Calculated properties

α-cristobalite SiO2(101) with 4.9 single silanols per nm², band of the O-H stretch of hydrogen-bonded OH bonded to Hf and Si (one mode per cell) at the reacting site before the step O-HfCl3* + NH3 → O-HfCl2(NH2)* + HCl (earlier: HfCl4 binds at O-H and loses Cl as HCl), 1.6 nm² cell / r²SCAN+rVV10 (remark: not checked against measurements) / IR band intensity per simulation cell (electric field along the surface normal) 0.5 km/mol
otherwise H-passivated Si(001)-(2×1) surface, band of the umbrella of GeH3 bonded to Ge (mixed with the umbrella of GeH3 bonded to Si; one mode per cell) at the reacting site after the step Ge2H6(g) → GeH3* + GeH3* (at neighbouring atoms of two dimers in one row (bare Si and bare Ge)), 2.4 nm² supercell / DFT (PBEsol) (remark: not checked against measurements; the product may have lower forms) / IR band intensity per simulation cell (electric field along the surface normal) 2.0 km/mol